Simulation summary

DD-RSH-CAM predicts that AlS (P6_3/mmc, hexagonal) has a calculated excess of the least direct gap over the band gap by DD-RSH-CAM of 1.03 eV.
DD-RSH-CAM predicts that Na2KBP2 (Pnnm, orthorhombic) has a calculated excess of the least direct gap over the band gap by DD-RSH-CAM of 0.01 eV.
DD-RSH-CAM with spin-orbit coupling gives LuBa2SbO6 (Fm-3m, cubic) a calculated excess of the least direct gap over the band gap by DD-RSH-CAM of 0.00 eV.
DD-RSH-CAM with spin-orbit coupling gives Hg2SrO2 (C2/m, monoclinic) a calculated excess of the least direct gap over the band gap by DD-RSH-CAM of 0.36 eV.
DD-RSH-CAM with spin-orbit coupling gives Ba3AsBr3 (Pm-3m, cubic) a calculated excess of the least direct gap over the band gap by DD-RSH-CAM of 0.00 eV.
DD-RSH-CAM with spin-orbit coupling gives CaICl (P2_13, cubic) a calculated excess of the least direct gap over the band gap by DD-RSH-CAM of 0.00 eV.
DD-RSH-CAM with spin-orbit coupling predicts that GaAgTeSe (Pna2_1, orthorhombic) has a calculated excess of the least direct gap over the band gap by DD-RSH-CAM of 0.00 eV.
DD-RSH-CAM with spin-orbit coupling gives NbRa2TlO6 (Fm-3m, cubic) a calculated excess of the least direct gap over the band gap by DD-RSH-CAM of 0.30 eV.
DD-RSH-CAM with spin-orbit coupling predicts that Zn2P2Se6 (R-3) has a calculated excess of the least direct gap over the band gap by DD-RSH-CAM of 0.19 eV.
DD-RSH-CAM with spin-orbit coupling gives BaCsSb (Pnma, orthorhombic) a calculated excess of the least direct gap over the band gap by DD-RSH-CAM of 0.00 eV.
DD-RSH-CAM with spin-orbit coupling gives HgICl (I2_12_12_1, orthorhombic) a calculated excess of the least direct gap over the band gap by DD-RSH-CAM of 0.00 eV.
DD-RSH-CAM with spin-orbit coupling gives Na5BrCl4 (R-3m, rhombohedral) a calculated excess of the least direct gap over the band gap by DD-RSH-CAM of 0.00 eV.